Computed values

optB88-vdW run on monoclinic Nb₂AsP [Cm, no. 8], substitutional hafnium on the niobium site (Hf_Nb) (site 3 of 6), 5.56% Hf doping (remark: doubtful: the k-mesh, or the interpolation on it, may be too coarse) finished: density of states within about 0.4 eV of the Fermi level = 0.387 states/eV per atom
mBEEF run on Sc2AgAl2 [P4/mbm], neutral Ag-on-Sc antisite, 30-atom cell finished: density of states within about 0.4 eV of the Fermi level = 0.627 states/eV per atom
mTASK run on HfVPd3Te10 [P1] finished: density of states within about 0.4 eV of the Fermi level = 0.379 states/eV per atom, spin polarisation near the Fermi level = 8.67 %, largest spin moment on one atom = 2.100 μB
DFT-PBEsol run on orthorhombic W₇Mo₅ [Cmmm, no. 65], neutral molybdenum antisite on the tungsten site (Mo_W) (site 2 of 3), 24 atoms per supercell finished: density of states within about 0.4 eV of the Fermi level = 0.570 states/eV per atom
DFT-PBEsol run on NiAs-type ScTe, substitutional tungsten on the scandium site (W_Sc), 5.56% W doping finished: density of states within about 0.4 eV of the Fermi level = 0.769 states/eV per atom
r2SCAN+SOC run on orthorhombic MnGa₆ [Cmcm, no. 63], substitutional cadmium on the gallium site (Cd_Ga) (site 2 of 3), 1-in-24 replacement finished: density of states within about 0.4 eV of the Fermi level = 0.313 states/eV per atom
vdW-DF3-opt2 run on tetragonal Ti₂IrPtCu₂Al₂ [P-4m2, no. 115] finished: density of states within about 0.4 eV of the Fermi level = 0.539 states/eV per atom
DFT-PBEsol run on orthorhombic Ir₅Rh₃ [Cmmm, no. 65], substitutional silver on the rhodium site (Ag_Rh) (next to 10 Ir and 2 Rh), 1-in-12 replacement finished: density of states within about 0.4 eV of the Fermi level = 1.096 states/eV per atom
DFT-PBEsol run on tetragonal Hf₂Cu₂Ga [P4/mbm, no. 127], substitutional lithium on the gallium site (Li_Ga), 1-in-6 replacement finished: density of states within about 0.4 eV of the Fermi level = 0.679 states/eV per atom
DFT-PBEsol run on Co4Al [C2/m] finished: density of states within about 0.4 eV of the Fermi level = 1.081 states/eV per atom, spin polarisation near the Fermi level = -50.92 %, largest spin moment on one atom = 1.623 μB
DFT-HSE06 run on orthorhombic Ti₂V₂Mn [Fmmm, no. 69] finished: density of states within about 0.4 eV of the Fermi level = 0.658 states/eV per atom
BEEF-vdW run on hexagonal FeZn₂Al₆ [P-62m, no. 189] finished: density of states within about 0.4 eV of the Fermi level = 0.452 states/eV per atom
DFT (LDA) run on monoclinic Au₃Ag₂In₃ [C2/m, no. 12], neutral silver interstitial (Agᵢ), 24 atoms per supercell finished: density of states within about 0.4 eV of the Fermi level = 0.294 states/eV per atom
optB88-vdW run on Ca3PdGa3Ge2 [P31m], Al substituting for Ge, 1 in 6 finished: density of states within about 0.4 eV of the Fermi level = 0.390 states/eV per atom
r2SCAN+rVV10 run on rhombohedral Na₂TcI₆ [R-3, no. 148], substitutional sulfur on the iodine site (S_I), 1-in-24 replacement finished: density of states within about 0.4 eV of the Fermi level = 0.706 states/eV per atom
DFT-PBEsol run on monoclinic CaRhZn [C2/m, no. 12] (remark: doubtful: it relaxed to a cell whose proportions differ from the given one's by over 8%) finished: density of states within about 0.4 eV of the Fermi level = 0.573 states/eV per atom